With PBEsol, we obtain for Si: the Si(001) surface with 1 C, 2 O and 3 H added, structure 29b2e8 an energy from the start of 0.68 eV.